First-principles data

Mg₂PdAl (0001) [#194] (film thickness 8.6 Å) was studied in HSE06, where its density of states N(E) averaged over approximately EF ± 0.2 eV equals 0.274 states/eV per atom. Within PBEsol, Ti₂AlN (101̄0) [#194] (film thickness 12.8 Å) is found to have a density of states N(E) averaged over approximately EF ± 0.2 eV of 0.709 states/eV per atom. Within HSEsol, the (001) surface of Ag4Si [P-421c] (8.6 Å film) is found to have a density of states N(E) averaged over approximately EF ± 0.2 eV of 0.245 states/eV per atom. NbMoN [#129] was studied in HISS, where its density of states N(E) averaged over approximately EF ± 0.2 eV equals 0.239 states/eV per atom. Within HSEsol, a (101̄1)-oriented slab of MgPd₆Ga₈ (slab thickness of about 12 Å, indexed in the ordered cell, Ga atoms nearest the surface replaced with Al) is found to have a density of states N(E) averaged over approximately EF ± 0.2 eV of 0.234 states/eV per atom. Within HSE06, NiAuSn₄ (001) [#14] (film thickness 13.2 Å) (remark: doubtful) is found to have a density of states N(E) averaged over approximately EF ± 0.2 eV of 0.452 states/eV per atom. Within PBEsol+SOC, PuPd₂Si₂ [#139] (remark: not the ground state) is found to have a density of states N(E) averaged over approximately EF ± 0.2 eV of 1.556 states/eV per atom, a largest local spin magnetic moment μ_spin of 4.524 μB and a magnitude of the largest atomic orbital magnetic moment of 2.771 μB. Within LDA, Mg₂NbPd₃ (110) [#123] (film thickness 10.3 Å) (remark: doubtful) is found to have a density of states N(E) averaged over approximately EF ± 0.2 eV of 0.512 states/eV per atom. Within LDA, CaTaGe (101) [#129] (film thickness 10.8 Å) is found to have a density of states N(E) averaged over approximately EF ± 0.2 eV of 0.690 states/eV per atom. Within r²SCAN, V₅Ru₂ (001) [#12] (film thickness 13.1 Å) is found to have a density of states N(E) averaged over approximately EF ± 0.2 eV of 0.811 states/eV per atom. Ta₂CN (110) [#36] (film thickness 4.1 Å) was studied in r2SCAN+rVV10, where its density of states N(E) averaged over approximately EF ± 0.2 eV equals 0.656 states/eV per atom. Within HSE06, TiPo [#194] is found to have a density of states N(E) averaged over approximately EF ± 0.2 eV of 0.497 states/eV per atom and a mean carrier speed at the Fermi energy of 2.389 10⁵ m/s.